Compound; Space group; Case; Method; Density of states within about 0.2 eV of the Fermi level [states/eV per atom]; Mean Fermi velocity [10⁵ m/s]; Energy relative to the unstrained cell [meV/atom]; Shear stress [GPa]
B2 cobalt monoaluminide; Pm-3m; [110]–[001] shear strain: +1.2%; r²SCAN; 0.399; 3.129; 0.803; 1.933